| crystal | symmetry | functional | result |
|---|---|---|---|
| AsO4Y | Cmcm | HSE06 hybrid DFT | calculated smallest direct band-gap energy Eg,dir 5.87 eV |
| Al3CuTa2 | P63/mmc | r2SCAN meta-GGA | elastic shear modulus 131 GPa; Young modulus 315 GPa |
| Pt2TaW(001) | I-4m2 | r2SCAN meta-GGA | surface energy σ 2.4 J/m^2 |
| HfO8Ti3 | P2/c | r2SCAN+rVV10 | elastic shear modulus 81 GPa; Young modulus 215 GPa |